Calculations on a-In₀.₇₁Ga₀.₂₃Sn₀.₀₆O₁.₅₃ with r²SCAN+rVV10 (remark: a learned potential made the glass; this method failed its lab check; its conductivities tend to be low) yield an Allen-Feldman thermal conductivity at 600 K of 0.891 W/m·K. With r²SCAN+rVV10, we obtain for a-Ti₀.₆₅Zr₀.₂₇Si₀.₀₈O₂ (remark: a learned potential made the glass; this method failed its lab check; its conductivities tend to be low) an Allen-Feldman thermal conductivity at 600 K of 1.35 W/m·K. With r²SCAN+rVV10, we obtain for a-In₀.₅₇Hf₀.₂₅Zn₀.₁₈O₁.₅₃₅ (remark: a learned potential made the glass; this method failed its lab check; its conductivities tend to be low) an Allen-Feldman thermal conductivity at 100 K of 0.428 W/m·K, an Allen-Feldman thermal conductivity at 150 K of 0.567 W/m·K, an Allen-Feldman thermal conductivity at 200 K of 0.666 W/m·K, an Allen-Feldman thermal conductivity at 250 K of 0.735 W/m·K, an Allen-Feldman thermal conductivity at 400 K of 0.841 W/m·K and an Allen-Feldman thermal conductivity at 500 K of 0.872 W/m·K. With r²SCAN+rVV10, we obtain for amorphous silicon zirconium aluminum oxynitride (Zr/(Si+Zr+Al) = 0.22, Al/(Si+Zr+Al) = 0.12, N/(N+O) = 0.66) (remark: a learned potential made the glass; this method failed its lab check; its conductivities tend to be low) an Allen-Feldman thermal conductivity at 100 K of 0.406 W/m·K, an Allen-Feldman thermal conductivity at 150 K of 0.622 W/m·K, an Allen-Feldman thermal conductivity at 200 K of 0.787 W/m·K, an Allen-Feldman thermal conductivity at 250 K of 0.911 W/m·K, an Allen-Feldman thermal conductivity at 400 K of 1.13 W/m·K and an Allen-Feldman thermal conductivity at 500 K of 1.21 W/m·K. With r²SCAN+rVV10, we obtain for a-Zr₀.₄₄La₀.₂₂Al₀.₂Hf₀.₁₄O₁.₇₉ (remark: a learned potential made the glass; this method failed its lab check; its conductivities tend to be low) an Allen-Feldman thermal conductivity at 600 K of 1.01 W/m·K. Calculations on amorphous Ge37Sn13Te29Se21 with r²SCAN+rVV10 (remark: a learned potential made the glass; this method failed its lab check; its conductivities tend to be low) yield an Allen-Feldman thermal conductivity at 100 K of 0.158 W/m·K, an Allen-Feldman thermal conductivity at 150 K of 0.166 W/m·K, an Allen-Feldman thermal conductivity at 200 K of 0.170 W/m·K, an Allen-Feldman thermal conductivity at 250 K of 0.171 W/m·K, an Allen-Feldman thermal conductivity at 400 K of 0.173 W/m·K and an Allen-Feldman thermal conductivity at 500 K of 0.173 W/m·K. With r²SCAN+rVV10, we obtain for amorphous hafnium aluminum oxynitride (Al/(Hf+Al) = 0.28, N/(N+O) = 0.5) (remark: a learned potential made the glass; this method failed its lab check; its conductivities tend to be low) an Allen-Feldman thermal conductivity at 600 K of 0.916 W/m·K. Calculations on a-Hf₀.₃₁Al₀.₃Si₀.₂₁Y₀.₁₈O₁.₇₆ with r²SCAN+rVV10 (remark: a learned potential made the glass; this method failed its lab check; its conductivities tend to be low) yield an Allen-Feldman thermal conductivity at 600 K of 0.945 W/m·K.